Calculated properties

Crystal, Space group, Case, Functional, Remark, Result, experiment
GeSi₈C, Cm, -, HSE, -, calculated energy gap 0.00 eV, -
ordered HfVS₂Te₁.₅Se₀.₅, -, free-standing 2D crystal, rVV10, doubtful: it includes the strain energy of another functional's geometry, enthalpy of mixing from the two-dimensional end members HfVS₂Te₂ and HfVS₂Se₂ of the same structure type -4.541 meV atom⁻¹, -
ordered CdSe₀.₅Te₀.₅, Cm, -, r²SCAN, -, unit cell dimension a 16.59 Å; b lattice parameter 4.496 Å; unit-cell edge length c 7.750 Å, -
Zn₂Nb₈C₄AsP, Imm2, -, MACE-MPA-0 (machine-learned potential), -, ΔE_f -0.54 eV per atom, -
AuIn, P63/mmc, "(10-10) surface, 11.2 Å film", r2SCAN+SOC, -, calculated energy gap 0.00 eV, "bulk AuIn (phase not stated): band gap = 0 eV (a metal, no gap)"
ZrTiTe6, P-1, -, r²SCAN, doubtful: it includes the strain energy of another functional's geometry, enthalpy of mixing ΔH_mix from the P21/m end members ZrTe₃ and TiTe₃ 9.020 meV atom⁻¹, -
Hf3TiIr12, P4/mmm, "neutral Hf vacancy (site 1 of 2), 32-atom cell", r²SCAN, -, average outward breathing displacement of the defect's nearest neighbours -0.095 Å; displacement d_max of the most displaced host atom 0.163 Å, -
ordered Sr₀.₂₅Ca₀.₇₅Au, P4/mmm, "neutral calcium vacancy (site 1 of 3), 32-atom supercell", r²SCAN, -, average outward breathing displacement of the defect's nearest neighbours 0.147 Å; displacement d_max of the most displaced host atom 0.231 Å, -
NbS, P3m1, "Ni substituting for Nb, 1 in 18", r²SCAN, -, energy of substitution 0.79 eV, -
Ba2AgB2S6, C2/m, -, HSE, -, "near-Fermi-level density of states (DOS, window half-width ≈ 0.4 eV) 0.076 states/eV per atom", -
Sr5Se4Te, I4/m, "(001) surface, 6.3 Å film", GGA-PBEsol, -, γ_surf 0.36 J/m², -
In4Ga4P3As5, P3m1, "Be substituting for Ga (site 3 of 4), 1 in 12", MACE-MPA-0+D3(BJ) (machine-learned potential), -, energy of substitution 0.60 eV, -
PtLi₂H₆, Fm-3m, "(111) slab, 3.8 Å slab", optB88-vdW, -, calculated minimum vertical band gap 4.580 eV, -
SrMgSe2, R-3m, -, GGA-PBEsol, without LO-TO splitting, ω_max(Γ) 253 cm^-1, -
Ir₂TaScCa, I-4m2, "(100) slab, 8.7 Å slab", HSE, doubtful: it includes the strain energy of another functional's geometry, γ_surf 1.58 J/m², -
CoO₈Cl₂, -, "sulfur at the chlorine position in a sheet, 1 in every 6 substituted", r²SCAN, doubtful, ionisation energy 7.72 eV, -
PtScGe, Pnma, "neutral native scandium interstitial, 24-atom simulation cell, with respect to the elemental phases", GGA-PBEsol, "doubtful: the cell, or its vacuum, may be too small for this result", ΔE_f 2.07 eV, -
Rh₃Ca₂As, R-3m, "neutral interstitial boron atom, 24-atom supercell", HSE, -, "near-Fermi-level density of states (DOS, window half-width ≈ 0.4 eV) 0.335 states/eV per atom", -
Ti₂La₃N₆, I4/mmm, "(101) slab, 11.6 Å slab", GGA-PBEsol, -, E_vac − E_F 4.11 eV, -
Bi₃SnAu₃, -, "(10-11)-oriented film, thickness: approx. 14 Å, indexing: ordered cell, substitution: Pb for outermost Bi", HSEsol, -, calculated energy gap 0.00 eV, -
antifluorite Li₂S, Fm-3m, "(110) slab, 22.1 Å slab", r²SCAN, -, γ_surf 0.60 J/m², -
CdBa₂Sb₂, Ibam, -, r²SCAN, -, unit cell dimension a 7.402 Å; b lattice parameter 14.45 Å; unit-cell edge length c 7.175 Å, -
IrAgCu2Al4, P3m1, "neutral Al-on-Cu antisite (13-fold site), 32-atom cell, from the pure elements", OFR2, doubtful: it includes the strain energy of another functional's geometry, ΔE_f 0.31 eV, -
Ga₂MoTa₃C₂, P3m1, -, r²SCAN, -, "near-Fermi-level density of states (DOS, window half-width ≈ 0.2 eV) 0.410 states/eV per atom", -
ordered AgTe₀.₅SSe₀.₅, Cc, "polonium at the tellurium position, 1 in every 8 substituted", GGA-PBEsol, -, calculated largest energy gap near the Fermi level 0.740 eV; calculated gap between the highest occupied and lowest unoccupied levels 0.740 eV, -
V3Cr5, Im-3m, "neutral Cr vacancy (next to 2 Cr and 6 V), 32-atom cell", GGA-PBEsol, -, "near-Fermi-level density of states (DOS, window half-width ≈ 0.4 eV) 0.879 states/eV per atom", -
Sc2IrNi2Pt, C2/m, -, HSE, doubtful: the cell and its end members may not have kept one structure, enthalpy of mixing ΔH_mix from the R-3m end members Sc₂IrNi₃ and Sc₂IrPt₃ -64.78 meV atom⁻¹, -
Al₂MoNb₃C₂, P3m1, "(11-20) slab, 6.1 Å slab", r²SCAN, -, "near-Fermi-level density of states (DOS, window half-width ≈ 0.2 eV) 0.614 states/eV per atom", -
KNa2LaCl6, R3, -, N12, -, calculated largest energy gap near the Fermi level 3.593 eV; calculated gap between the highest occupied and lowest unoccupied levels 3.593 eV, -
In₃P₂As, P6₃mc, "neutral phosphorus vacancy (site 1 of 2), 36-atom supercell", SCAN0, doubtful, total spin magnetic moment of the cell 0.500 μB; largest atomic spin magnetic moment 0.062 μB, -
Sc3As2S, -, "(10-10) film, about 10 Å thick ({211} on the underlying cubic axes)", DFT-LDA, -, "near-Fermi-level density of states (DOS, window half-width ≈ 0.2 eV) 0.770 states/eV per atom", -
CrMo₂WN₄, P-6m2, "(11-20) slab, 4.2 Å slab", HSE03+SOC, doubtful: it includes the strain energy of another functional's geometry, γ_surf 2.54 J/m², -